DFT results

Task: estimate the MS-PBEl result for a neutral N interstitial in HfTa5W6 (space group C2/m) (24-atom cell).
Answer: DOS within ~0.4 eV of EF 0.690 states/eV per atom

Task: estimate the DFT (r2SCAN) result for a neutral Pt vacancy in Sc4Pt2AgCu (space group R-3m) (32-atom cell).
Answer: DOS within ~0.4 eV of EF 0.655 states/eV per atom

Task: estimate the PBEsol+SOC result for a cobalt substitutional on palladium (CoPd) in SrPdAs (space group P63/mmc, no. 194) (1 in 8) (remark: doubtful).
Answer: DOS within ~0.4 eV of EF 0.570 states/eV per atom

Q: What does DFT (r2SCAN) give for Au9Cu8Ag (space group C2/m, no. 12) (close pair)?
A: The DOS within ~0.4 eV of EF is 0.297 states/eV per atom and the E_int of the pair (< 0 for attraction) is 0.147 eV.

Task: estimate the r2SCAN+SOC result for a lithium substitutional on gold (LiAu) (site 1 of 3) in Ca2MgAu4Ga3 (space group P-4m2, no. 115) (1 in 16).
Answer: DOS within ~0.4 eV of EF 0.445 states/eV per atom

Task: estimate the r2SCAN+D3(BJ)-ATM result for a neutral H interstitial in Hf3ZrSe6Te2 (space group P2/m) (24-atom cell).
Answer: DOS within ~0.4 eV of EF 0.162 states/eV per atom

Task: estimate the DFT (LDA) result for a neutral vacancy on the aluminum sublattice (VAl) in Ti2Al (space group P-62m, no. 189) (36-atom cell).
Answer: DOS within ~0.4 eV of EF 1.014 states/eV per atom

Task: estimate the hybrid DFT (HSE06) result for a silicon substitutional on aluminum (SiAl) in Zn7Al (space group Fm-3m, no. 225) (1 in 4).
Answer: DOS within ~0.4 eV of EF 0.277 states/eV per atom

Task: estimate the LDA+SOC result for La3YPo4 (space group Pm-3m, no. 221).
Answer: DOS within ~0.4 eV of EF 0.817 states/eV per atom

Q: What does DFT (PBEsol) give for SiGe (space group R3, no. 146)?
A: The DOS within ~0.4 eV of EF is 0.194 states/eV per atom.

Task: estimate the DFT (r2SCAN) result for TaAu5 (space group Amm2).
Answer: DOS within ~0.4 eV of EF 0.487 states/eV per atom

Task: estimate the r2SCAN+rVV10 result for a titanium substitutional on platinum (TiPt) in 1T-platinum ditelluride (16.7% Ti).
Answer: DOS within ~0.4 eV of EF 0.364 states/eV per atom, spin polarization near the Fermi level 23.73 %, total magnetic moment per cell 0.600 μ_B and maximum local spin moment 0.570 μ_B

Task: estimate the r2SCAN+SOC result for a hafnium substitutional on zirconium (HfZr) (17-fold site) in Zr5Ga3O (space group P63/mcm, no. 193) (1 in 20).
Answer: DOS within ~0.4 eV of EF 0.546 states/eV per atom

Q: What does DFT (PBEsol) give for CaRh2In (space group R-3m, no. 166)?
A: The DOS within ~0.4 eV of EF is 0.865 states/eV per atom.

Q: What does DFT (LDA) give for a neutral vacancy on the arsenic sublattice (VAs) (site 2 of 2) in Ti2As (space group P31m, no. 157) (54-atom cell)?
A: The DOS within ~0.4 eV of EF is 0.866 states/eV per atom.

Task: estimate the optB86b-vdW result for Fe2Co2SiGe (space group Pmn21, no. 31).
Answer: DOS within ~0.4 eV of EF 1.029 states/eV per atom, spin polarization near the Fermi level -45.95 % and maximum local spin moment 2.194 μ_B